| Formula | Space group | observed | Method | Result |
|---|---|---|---|---|
| W₄Ag | I4/mmm, #139 | - | PET-OMat-S (machine-learned potential) | bulk modulus 214 GPa |
| BaSnS₃ | R3m, #160 | BaSnS3 (monoclinic): density 4.14 g/cm³ (experimental) | GGA-PBE | volumetric mass density 4.393 g/cm3; mean NN distance 2.852 angstrom; cell parameter a 4.199 angstrom; c-axis lattice parameter 26.16 angstrom; average Ba-site bond length (6 nearest neighbors) 3.141 angstrom |